Computed values

* scission of SiF2N(CH3)2* into SiFN(CH3)2* and F* on the (011) face of IrSi terminated by Si (axes b < a < c): optB88-vdW//rev-vdW-DF2 (remark: not checked against measurements) reaction energy (each species adsorbed separately) -0.18 eV
* the reaction MoO(OH)* + H* → MoO* + H2O* on Si-terminated hexagonal MoSi2(10-11): rev-vdW-DF2 (remark: this method puts whole depositions too far uphill) reaction energy (each species adsorbed separately) 1.45 eV
* the reaction Si3H8* → SiH3SiH2SiH2* + H* on Si-terminated C54-TiSi2(111): RPBE//rev-vdW-DF2 (remark: not checked against measurements) reaction energy (each species adsorbed separately) -0.32 eV
* the reaction N2* → 2 N* on Hf/N-terminated HfN(100): optB88-vdW//rev-vdW-DF2 (remark: not checked against measurements; the program warned about an electronic state) reaction energy (each species adsorbed separately) 1.13 eV
* breakdown of CHC(C)C already adsorbed on ruthenium (10-15) into CHCC* and adsorbed C: r2SCAN+rVV10//rev-vdW-DF2 (remark: not checked against measurements) reaction energy (each species adsorbed separately) -1.29 eV
* reaction of adsorbed AlH(CH3)2Cl with adsorbed TiCl3 to give adsorbed Al(CH3)2Cl and adsorbed TiHCl3 on Al-terminated γ-TiAl(110): RPBE//rev-vdW-DF2 (remark: this method puts whole depositions too far uphill; a bond is so stretched that an adsorbate may be little more than its pieces; may include the slab's own magnetism) reaction energy (each species adsorbed separately) -0.53 eV
* bare W(110), reaction Si(nPr)(OMe)3 → Si(nPr)(OMe)2* + OMe* (Si(nPr)(OMe)3 = trimethoxy(propyl)silane), 1.13 nm² cell: rev-vdW-DF2//r2SCAN+rVV10 (remark: not checked against measurements) reaction energy (from the separated reactants to the adsorbed products, with the surface annealed) -2.73 eV
* TiCl* + H* → Ti* + HCl* on Al3Ti (110), Al-terminated surface: r2SCAN+rVV10//rev-vdW-DF2 (remark: this method puts whole depositions too far uphill) reaction energy (each species adsorbed separately) 2.44 eV
* mono-H-terminated Si(100)-(2×1) (one H bonded to each dimer atom), etch step F2(g) → F (on a further Si and a further Si) + F (on a further Si), with the surface's Si-Si parted (the first reaction of F2 near the Si-Ge back bond of (*Ge)(*Si)(*SiH)SiH; Ge in place of one of the site's Si neighbours), surface unit cell of 1.18 nm²: RPBE//r2SCAN+rVV10 (remark: not checked against measurements) reaction energy (from the separated reactants to the product) -4.69 eV
* non-crystalline LaAlO3, reaction La-O + NH3 → La-NH2 + H-O of one molecule with one La-O bond, at a representative 2.45 Å La–O bond, with the attacked La coordinated by 6 O, and the leaving O by 1 Al and 3 La at 99°, 112° and 121° to that bond: rev-vdW-DF2 on r2SCAN+rVV10 geometries (remark: the same calculation in r2SCAN+rVV10 missed its lab check on reaction energies; a learned potential made the glass; other bonds change too; the search is unsure in glasses with a metal; the attacked bond doesn't fully break) reaction energy (from the free gas and the empty glass, negative if favourable) 1.82 eV
* ε-TaN(10-11) surface reaction TaNBr2(ad) + H(ad) → TaNBr(ad) + HBr(ad) (N termination): RPBE//rev-vdW-DF2 (remark: this method puts whole depositions too far uphill) reaction energy (each species adsorbed separately) 2.51 eV
* (111)-oriented rhodium with a clean surface, etch step ClF3(g) → Cl (on 3 Rh) + 2 F (each on 1 Rh) + F (on 3 Rh) (ClF3 breaking its Cl-F bond), surface unit cell of 0.99 nm²: rev-vdW-DF2//r2SCAN+rVV10 (remark: not checked against measurements; its electronic state is in doubt; r2SCAN+rVV10's magnetism here may be an artefact) reaction energy (from the separated reactants to the product) -7.25 eV
* reaction tmm* → CH2C(CH)CH2* + H* on Mo(111), tmm: trimethylenemethane: RPBE//rev-vdW-DF2 (remark: not checked against measurements) reaction energy (each species adsorbed separately) 0.12 eV
* NO* → N* + O* on Al/Co-terminated CoAl(110): rev-vdW-DF2 (remark: not checked against measurements) reaction energy (each species adsorbed separately) -2.22 eV
* the reaction SiH2N(CH3)2* → N(CH3)2* + SiH2* on Si-terminated ZrSi2(021) (axes c < a < b): RPBE//rev-vdW-DF2 (remark: not checked against measurements) reaction energy (each species adsorbed separately) -0.31 eV
* fluorinated silicate glass (SiOF) containing 7 at.% F (Si36F8O68 cell), reaction Si-O + HCl → Si-Cl + H-O of one molecule with one Si-O bond, local geometry of one site selected for a low transition state: Si–O 1.62 Å, Si–O–Si 131°, 4 O nearest neighbours at the attacked Si, 2 Si at the leaving O: r2SCAN on r2SCAN+rVV10 geometries (remark: the same calculation in r2SCAN+rVV10 missed its lab check on reaction energies; the glass is a bond-switching model) reaction energy (from the free gas and the empty glass, negative if favourable) 0.96 eV